Computed values

When an interstitial H atom neighboring a Te-site vacancy in sphalerite-type cadmium telluride (charge -1, atom: Te with 4 Cd at 2.82 to 3.25 Å, 4.3 Å from the defect) is calculated with r2SCAN (remark: the vacancy's electrons may be shared out unevenly), the ground-state Bader charge of Te is -0.60 e and the Bader charge difference Δq of Te (defective minus pristine crystal) is 0.00 e.